At the optB86b-vdW level, CdZn₃SeS₂Te (Cm, no. 8) (remark: doubtful: it includes the strain energy of another functional's geometry) shows an energy of mixing ΔE_mix (reference states: CdZn₃S₃Te and CdZn₃Se₃Te, both in space group Cm) of 5.409 meV per atom.